Simulation summary

## hexagonal hafnium lead carbide (space group No. 194)
RPBE results
remark: not checked against measurements
electron-phonon coupling constant λ: 0.389
transport electron-phonon coupling constant λ_tr (along a): 0.412
transport electron-phonon coupling constant λ_tr (along c): 0.403
logarithmic average phonon energy ω_log: 14.8 meV

## W2CoB2 (space group Immm)
RPBE results
remark: not checked against measurements
electron-phonon coupling constant λ: 0.320
transport electron-phonon coupling constant λ_tr (along a): 0.356
transport electron-phonon coupling constant λ_tr (along b): 0.381
transport electron-phonon coupling constant λ_tr (along c): 0.371
logarithmic average phonon energy ω_log: 27.7 meV

## hexagonal Cu3Sn (space group No. 194)
r2SCAN+SOC results
remark: not checked against measurements
electron-phonon coupling constant λ: 0.313
transport electron-phonon coupling constant λ_tr (along a): 0.364
transport electron-phonon coupling constant λ_tr (along c): 0.305
logarithmic average phonon energy ω_log: 11.2 meV

## C15 Al2Ca
r2SCAN meta-GGA results
remark: not checked against measurements
electron-phonon coupling constant λ: 0.338
transport electron-phonon coupling constant λ_tr: 0.331
logarithmic average phonon energy ω_log: 24.6 meV